Calculated properties

[HSE06 with spin–orbit coupling] Sr2Sn(Se4)(OH)6·6H2O (space group P-1): 900 K conductivity-to-relaxation-time ratio (undoped) = 0.0019 ×10¹⁸ per Ω m s
[r2SCAN] Ba3Al(BO3)3 (space group No. 148): cV(298 K) = 0.434 J/g·K
[r2SCAN] Rb2PdC2 (space group No. 164): strongest IR peak position = 307 cm⁻¹, intensity of the strongest infrared line = 137 km/mol, total IR intensity = 348 km/mol, maximum polar-mode LO frequency ωLO = 510 cm⁻¹
[r²SCAN and r²SCAN+rVV10] Cs2Te5 (space group No. 63): maximum polar-mode LO frequency ωLO = 172 cm⁻¹
[r2SCAN] AgPtPS2 (space group No. 36): optical permittivity ε_opt = 14.0, ionic permittivity = 2.99, n = 3.74, birefringence = 0.275, normal-incidence reflectance below the band gap = 0.334, electronic polarisability = 17.8 Å³ per formula unit
[r²SCAN+U] SrFe2(SO3)4 (space group P2/m), at 300 K: cubic-to-harmonic force ratio in percent at classical thermal displacements = 15, four-phonon percentage of the total scattering rate of heat-carrying phonons = 13, percentage of lattice thermal conductivity from wave-like tunnelling = 11
[PBEsol with spin–orbit coupling] TiSb2 (space group No. 140): ħω_p = 1.6 eV, root mean square electron velocity on the Fermi surface = 0.33 ×10⁶ m/s, sum of the spin-up and spin-down DOS at the Fermi energy = 0.20 per eV per atom, EPC constant λ = 0.10, transport electron-phonon coupling constant = 0.11, λtr-weighted median phonon energy = 15 meV
[r2SCAN] aluminate sodalite Sr4Al6O12Se (remark: without LO-TO splitting): ω_max(Γ) = 937 cm⁻¹